Simulation summary

Compound & Space group & Method & Remark & ΔE$_{f}$ [eV per atom] \\
\hline
trigonal B$_{3}$As$_{2}$Sb & #156 & PET-OMAD-S+D3(BJ) (machine-learned potential) & - & 0.2 \\
orthorhombic HfZrSi$_{2}$ & #26 & PBEsol & - & -1.0 \\
rock-salt GeC & Fm-3m & MACE-MPA-0 (machine-learned potential) & - & 1.2 \\
tetragonal Na$_{3}$AsSe$_{4}$ & #114 & PET-OMAD-S (machine-learned potential) & - & -0.7 \\
Sn2Pb3SeSTe3 & C2 & LDA & - & -0.4 \\
orthorhombic SbTaO$_{4}$ & #52 & PBE & - & -2.2 \\
monoclinic Ga$_{2}$Al$_{2}$N$_{2}$AsP & #3 & PET-OMAD-S (machine-learned potential) & - & -0.5 \\
monoclinic C$_{2}$GeSi$_{5}$ & #8 & PET-OMat-S (machine-learned potential) & - & 0.4 \\
monoclinic LiAsSe$_{2}$ & #12 & optB86b-vdW & doubtful: it includes the strain energy of another functional's geometry & -0.6 \\
ScInN2 & R-3m & LDA & doubtful: it includes the strain energy of another functional's geometry & -1.2 \\
TaNbW2Mo2 & Amm2 & PBE & doubtful: it includes the strain energy of another functional's geometry & 0.0 \\
MgZrSb2 & R-3m & PET-MAD-S 1.6 (machine-learned potential) & - & -0.5 \\